First-principles data

Task: estimate the ωB97X-D3(BJ) result for gaseous Fe(C6H6)(C4H6)⁺ (doublet, cation of: (benzene)(butadiene)iron).
Answer: Hirshfeld charge on the Fe atom 0.16 e, Hirshfeld charge on the benzene ligand 0.57 e, Hirshfeld charge on the butadiene ligand 0.27 e, Hirshfeld spin population on the Fe atom 1.03, Hirshfeld spin population on the benzene ligand 0.00 and Hirshfeld spin population on the butadiene ligand -0.03